Calculated properties

| Formula | Space group | Case | Method | Remark | E_vac − E_F [eV] |
|---|---|---|---|---|---|
| AlSnO3 | P-31m, No. 162 | (11-20) surface, 7.5 Å thick film | HSE06 | doubtful: a missing or small moment may come from starting with too little spin, or none | 3.80 |